N interstitial in a TiN(111)/amorphous HfO2/TiN(111) stack containing 5.2 additional O per nm² (1.6 Å from the outermost electrode layer at interface 1, areal density 8.6×10¹³ cm⁻²) was studied in LAK (remark: one site in one model; the defect moves or rebonds away from this site; includes a wider rearrangement of the stack; not checked against measurements), where its formation energy with E_F at the electrode Fermi level, relative to N2 molecules equals -3.91 eV.